Q: What does DFT-r2SCAN give for BiTaO4 (Cm)?
A: The frequency of the lowest Γ-point optical mode (negative values denote imaginary frequencies) is 89.78 cm-1, the average electronic part of the relative permittivity is 4.778 and the direction-averaged n(0) is 2.186.

Task: estimate the DFT-r2SCAN result for Ge3Si (Pmma) (-3% biaxial strain in the (010) plane).
Answer: longest Si–X distance (X = first-shell neighbor) 2.391 angstrom and strain along the (010) plane normal 1.506 %